| Compound | Symmetry | Case | Functional | Remark | Result |
|---|---|---|---|---|---|
| molybdenum ditelluride (MoTe2) | - | isolated sheet, two layers, parallel, Te over Te | HSE06@PBE | doubtful: the step to a band edge, which was taken from another method's bands, may not hold here | E_vac − E_CBM 3.49 eV |
| WSTe | - | sheet, two layers, parallel, S over W | DFT-PBEsol | doubtful: the gap is so narrow that the bands may be crossed or inverted | computed Eg (direct) 0.474 eV |
| Mo3 Nb1 | P4/mmm | - | optB88-vdW | - | cell volume per atom 16.5 Å^3/atom |
| In2MgZnSi2N6 | P1 | 2 + 2 superlattice | DFT-r2SCAN | - | density ρ 5.323 g/cm³; average nearest-neighbor distance 1.851 Å; lattice parameter a 5.670 Å; unit-cell edge length b 5.671 Å; lattice constant c 10.29 Å; mean Zn–neighbor distance (4 nearest neighbors) 2.068 Å |